Computed values

Formula & Symmetry & Case & Method & Boron-11 quadrupole coupling constant (QCC) [MHz] & Integrated spin magnetization in the atom's Voronoi volume [electrons] \\
\hline
h-BN & P63/mmc & Be on B's site next to N on B's site, at the measured lattice, charge 0, spin 1/2, about Cs symmetry, nucleus: B with 3 N at 1.43 to 1.48 Å, 2.47 Å from the atom with the most spin & r2SCAN on HSE06 geometries & 3.46 & 0.011 \\